Computed values

MgSc2In [Pmmm], (110) surface, 7.7 Å film
functional: r2SCAN meta-GGA
work function Φ: 3.98 eV

NbRh<sub>2</sub>Zn [No. 139], (100) facet, 4.0 Å thick
functional: MVS
work function Φ: 4.63 eV